First-principles data

formula & system & method & remark & result \\
\hline
•N≡Ga3 dangling bond with the N replaced by Se, near the interface of Si$_3$N$_4$ on polar-face GaN & at a depth of 1.1 Å in GaN, measured from interface 2 between its N face (000-1) and Si$_3$N$_4$ & HSE06 hybrid DFT & one site in one model; the defect moves or rebonds away from this site; its depth differs with its charge; this method missed its lab check & E$_t$ − E$_v$ (+2/0), GaN 1.40 eV \\
N_O near the Al$_2$SiO$_5$/GaN(0001) interface & a-Al$_2$SiO$_5$ on Ga-face GaN(0001), interface 1, 0.8 Å into the a-Al$_2$SiO$_5$, 2 Al + 1 Ga neighbours & TASK & one site in one model; one charge is only metastable; the glass itself may hold the carrier; not converged with the cell's size; the same calculation in HSE06 missed its lab check & E$_t$ − E$_v$ (+3/+2), GaN -0.69 eV \\
V_O + H near the Al$_2$O$_3$/GaN(0001) interface & 2.7 Å inside the a-Al$_2$O$_3$ layer, measured from interface 1 with the Ga-face (0001) of GaN & TASK & one site in one model; one charge is only metastable; includes a wider rearrangement of the stack; the same calculation in HSE06 missed its lab check & E$_t$ − E$_v$ (+1/-1), GaN 3.41 eV; E$_t$ − E$_v$ (0/-1), GaN 3.13 eV \\